Calculated properties

hydroxylated, reconstructed SrO-terminated (001) surface of tetragonal SrTiO$_3$, with OH bridging two Sr and lattice OH, after adsorbing 1.7 HF per nm², 1.21 nm² slab cell
functional: HSE06//r²SCAN+rVV10
vacuum level offset between the modified and unmodified surfaces (modified minus unmodified), referenced to the bulk-like region of the slab: 0.75 eV

HfSiO$_4$ [I4$_1$/amd], fluorine-nitrogen pair (F$_\text{O}$–N$_\text{O}$), charge 0, atom: F with 1 Si at 1.72 Å and 2 Hf at 2.20 to 2.60 Å, part of the defect
functional: r2SCAN meta-GGA
ground-state partial charge on fluorine from Bader analysis: -0.86 e

non-crystalline In-Ga oxide of metal composition In:Ga = 3:1, O atom (bonded to 3 In and 1 Ga at 1.98 to 2.48 Å), defect-free, melt-quenched sample 7
functional: LAK on r²SCAN geometries
remark: such values missed their lab check; a learned potential made the glass
¹⁷O quadrupolar coupling constant C_Q: -3.94 MHz

reaction MoO2(acac)2* → MoO2(CH3C(O)CC(CH3)O)(acac)* + H* on Mo(110) precovered with 9.1 NH per nm², 1.75 nm² cell, acac: acetylacetonate
functional: harmonic transition-state theory on optB88-vdW//rev-vdW-DF2
remark: the same calculation in rev-vdW-DF2 missed its lab check on clean surfaces' barriers; the layer rearranges into a higher form than its reference, and a lower one may exist; the layer has a lower arrangement that the search missed; may be too fast, as any rise to the separated fragments isn't counted
log10 k$_{fwd}$ (s⁻¹) at 200 °C: 4.8
log10 k$_{fwd}$ (s⁻¹) at 300 °C: 6.3
log10 k$_{fwd}$ (s⁻¹) at 400 °C: 7.3

monoclinic ZrO$_2$ [P2$_1$/c], germanium-germanium pair (Ge$_\text{Zr}$–Ge$_\text{Zr}$), charge -2, atom: Ge with 3 O at 1.93 to 2.03 Å, part of the defect
functional: PBEsol ΔSCF on r²SCAN geometries
remark: such values missed their lab check
ΔE$_B$(Ge 2p) relative to Ge_Zr (q = 0): -1.89 eV

wurtzite GaN, lithium-lithium pair (Li$_\text{Ga}$–Li$_\text{i}$), charge state +1, S = 1, approximately Cs symmetry
functional: r²SCAN on HSE06 geometries
sum of Ga atomic spin populations: -0.05 electrons
sum of Li atomic spin populations: 0.06 electrons
sum of N atomic spin populations: 2.00 electrons

Al$_3$Zr [I4/mmm], nitrogen-vacancy pair (N$_\text{i}$–V$_\text{Al}$), vacant Al 4c site, D0₂₃ structure
functional: r2SCAN meta-GGA
point-defect relaxation volume from a 200-site supercell calculation: 2.1 Å^3
shortest defect–Al distance: 1.93 Å
distance from the N defect atom to the center of the vacant site: 2.10 Å
QTAIM charge of the N defect atom: -2.46 e

non-crystalline In–Ga–Zn oxide with [In]:[Ga]:[Zn] = 2:1:2, O atom (bonded to 1 In, 1 Ga and 2 Zn; 3.72 Å from the defect) at interstitial H (charge +1; as a hydroxyl; nearest metals Zn at 2.3 Å, Ga at 2.5 Å, Zn at 2.5 Å, In at 2.7 Å and Ga at 2.9 Å)
functional: r2SCAN meta-GGA
remark: such values missed their lab check; a learned potential made the glass
¹⁷O quadrupolar coupling constant C_Q: 1.24 MHz
asymmetry parameter of the nuclear quadrupole interaction: 0.88